formula & system & theory & remark & total electron-impact ionization cross section at 100 eV [Å²] & total electron-impact ionization cross section at 200 eV [Å²] & total electron-impact ionization cross section at 500 eV [Å²] & total electron-impact ionization cross section at 1000 eV [Å²] \\
\hline
gaseous PHF2 & name: difluorophosphine & binary-encounter-Bethe (BEB) theory on G0W0 levels//ωB97X-D3(BJ) & not checked against measurements & 5.56 & 4.84 & 3.07 & 1.92 \\
gaseous GaH2(OiPr) & name: dihydrido(isopropoxo)gallium & binary-encounter-Bethe (BEB) theory on G0W0 levels//ωB97X-D3(BJ) & not checked against measurements & 14.1 & 11.5 & 7.05 & 4.39 \\
gaseous SbOCl2 & name: dichlorooxoantimony & binary-encounter-Bethe (BEB) theory on G0W0 levels//ωB97X-D3(BJ) & not checked against measurements & 11.7 & 9.14 & 5.27 & 3.17 \\
gaseous AuF & name: gold monofluoride & binary-encounter-Bethe (BEB) theory on G0W0 levels//ωB97X-D3(BJ) & not checked against measurements & 7.89 & 6.75 & 4.24 & 2.65 \\